Computed values

Task: estimate the r²SCAN result for Ru3Ir2Ni2 [R-3m, rhombohedral] (-1% biaxial strain in the (10-10) plane).
Answer: strain normal to the (10-10) plane 0.672 %

Q: What does r²SCAN give for Al4Zr2C5 [R-3m] (+0.75% biaxial strain in the (10-10) plane)?
A: The strain normal to the (10-10) plane is -0.381 %.